Simulation summary

PBE gives the (110) surface of beta-LiAl (space group Fd-3m) (11.2 Å film) a D(E) averaged from about 0.2 eV below to about 0.2 eV above EF of 0.243 states/eV per atom.
PW91 gives the (110) surface of TiNbGa2 (space group Pmmm) (4.5 Å film) a D(E) averaged from about 0.2 eV below to about 0.2 eV above EF of 0.947 states/eV per atom.
PBE gives the (001) surface of alpha-MoSi2 (space group I4/mmm) (15.7 Å film) (remark: doubtful) a D(E) averaged from about 0.2 eV below to about 0.2 eV above EF of 0.264 states/eV per atom.
PBE+rVV10L predicts that a 2D slab of TaAsBr (space group #160) (2-layer-thick film) has a D(E) averaged from about 0.2 eV below to about 0.2 eV above EF of 0.998 states/eV per atom.
LDA gives FePd intermetallic (space group #166) a D(E) averaged from about 0.2 eV below to about 0.2 eV above EF of 0.858 states/eV per atom, an average electron speed at the Fermi level of 3.844 10⁵ m/s, a spin polarization ratio near the Fermi energy of -65.93 % and a maximum spin magnetic moment on a single atom of 2.774 Bohr magnetons. Experiment gives FePd (CuAu type, P4/mmm) an ordered moment of 2.9 μB (for Fe, ordered state).
r²SCAN gives the ordered Ta0.5Nb0.5N(11-20) surface (space group #187) (8.8 Å thick film) a D(E) averaged from about 0.2 eV below to about 0.2 eV above EF of 0.492 states/eV per atom.
LDA predicts that a (11-20)-oriented surface of TiCrC2 (titanium chromium carbide) (space group #166) (4.4 Å thick film) (remark: doubtful) has a D(E) averaged from about 0.2 eV below to about 0.2 eV above EF of 0.591 states/eV per atom.
PBEsol predicts that the CsCl-type VMn(110) surface (12.1 Å thick film) (remark: doubtful) has a D(E) averaged from about 0.2 eV below to about 0.2 eV above EF of 0.813 states/eV per atom.
PW91 predicts that W2B (tungsten boride) (space group #140) has a D(E) averaged from about 0.2 eV below to about 0.2 eV above EF of 0.574 states/eV per atom.
PBE predicts that the (100) surface of Ni2GeSi (space group Pmn21) (10.1 Å film) has a D(E) averaged from about 0.2 eV below to about 0.2 eV above EF of 0.383 states/eV per atom.
PBE predicts that a (11-20)-oriented surface of InCu2Sb (indium copper antimonide) (space group #187) (8.4 Å thick film) has a D(E) averaged from about 0.2 eV below to about 0.2 eV above EF of 0.531 states/eV per atom.
PBE predicts that the ordered WGe0.5Si1.5(010) surface (space group #38) (6.9 Å thick film) (remark: doubtful) has a D(E) averaged from about 0.2 eV below to about 0.2 eV above EF of 0.647 states/eV per atom.